Calculated properties

Compound & Symmetry & System & Method & Remark & Result & observed \\
\hline
Au₃SrSi₂ & C2/m & - & PET-OMat-S (machine-learned potential) & without LO-TO splitting & top zone-centre optical mode 376 cm-1 & - \\
MgHgSe2 & I-42d & neutral Hg-on-Mg antisite, 32-atom cell, from the pure elements & DFT-r2SCAN & - & ΔE_f 2.4 eV & - \\
chalcopyrite CGSe & - & Pt_Cu center, 10% Pt & HSE03 & - & calculated largest spacing between adjacent energy levels near the Fermi level 0.784 eV; calculated occupied-unoccupied gap 0.784 eV; total spin moment m_s of the cell 1 μ_B; maximum local spin moment 0.499 μ_B & undoped CuGaSe2 (chalcopyrite, I-42d): band gap = 1.68 eV \\
In₄Au₄Cu₃Co & P2/m & - & PET-OMat-S (machine-learned potential) & - & speed of sound (shear waves, polycrystal) 1.789 km/s; Debye characteristic temperature from elastic data 221.9 K & - \\